The B-B pair (B_Be–B_Be) in wurtzite beryllium oxide (space group P6_3mc, hexagonal) (charge -1, C1 symmetry, local vibrational mode: the only one, shared by the defect's B and B) was studied in r2SCAN (remark: its lab check passed, but had no case like this), where its harmonic wavenumber ν̃ equals 1225 cm-1 and its harmonic LVM frequency with the defect's B pair as ¹⁰B–¹⁰B instead of ¹¹B–¹¹B equals 1279 cm-1.
An O atom (bonded to 1 In and 2 Ga; 3.16 Å from the defect) at an O vacancy holding one H (charge -1; as H on metal; the missing O was bonded to 3 In and 1 Zn; nearest metals Zn at 1.7 Å, In at 1.9 Å, In at 2.0 Å, In at 2.4 Å and Ga at 3.7 Å) in a-In–Ga–Zn–O with cation ratio In:Ga:Zn = 2:1:1 was studied in LAK on r2SCAN geometries (remark: such values missed their lab check; a learned potential made the glass; it may ionize in a larger cell; metals trap two of the electrons, and in HSE06 such forms are almost never as stable as charge +1), where its ¹⁷O quadrupole coupling C_Q (eQV_zz/h) equals 4.21 MHz.